YbAlB4 (Cmmm): calculated and measured properties

Band gap: calculated: r²SCAN 0.00 eV | experiment: 0 eV (β, a metal, no gap)